Simulation summary

PBE gives CsScPBr (R3m, No. 160) a m$_{e}$* of 0.81 m0. PBEsol gives Ga4TeSe3 (P3m1) (+1% uniaxial strain along [0001], other dimensions held) a m$_{e}$* of 0.08 m0. optB88-vdW gives MgCdSnGeO$_{6}$ (R3, No. 146) (+3% biaxial strain in the (0001) plane) a m$_{e}$* of 0.22 m0. rev-vdW-DF2 gives β-ZrNCl (-3% biaxial strain in the (0001) plane) a m$_{e}$* of 0.78 m0.